DFT results

We ran DFT (LDA) on a (100)-oriented orthorhombic In₅N₂PAs₂ surface (Imm2, orthorhombic) (film thickness 7.8 Å) and found that its electron affinity (EA) is 4.54 eV. When monoclinic MgCd₂ZnS₃Te (Pm, monoclinic) is calculated with DFT (r2SCAN), the Debye temperature derived from elastic moduli is 238.3 K. When rhombohedral MoBiF₆ (R-3, rhombohedral) is calculated with optB88-vdW, the largest on-site spin moment is 2.598 μB. We ran hybrid DFT (HSE06) on orthorhombic YCuO₃ (Pbcm, orthorhombic) and found that its calculated maximum bandgap in the neighbourhood of the Fermi energy is 2.587 eV and its calculated electronic gap between occupied and empty levels is 2.587 eV.